Calculated properties

Ba3SrCo2Pd2N2 [Fmmm]; LDA (remark: doubtful: it includes the strain energy of another functional's geometry); ΔH_mix relative to Sr2CoPdN (P4/mmm) and Ba2CoPdN (P4/mmm) 9.008 meV atom⁻¹